Q: What does DFT-HSE06 give for the (110) surface of Dy2CdS4 (Fd-3m) (ending in half a plane of Dy over S, from the bulk band edges) (remark: 4f levels left out)?
A: The electron affinity (EA) is 3.91 eV.